Within DFT-r2SCAN, Mn2TeSe [P-6m2] is found to have a largest atomic moment of 4.33 μB, a magnetisation of 0.00 T and a lead of parallel spins over the best other order of -167 meV per magnetic atom.

Within DFT-r2SCAN, BaCoN [P6<sub>3</sub>/mmc, No. 194] is found to have an energy of formation of -0.38 eV/atom.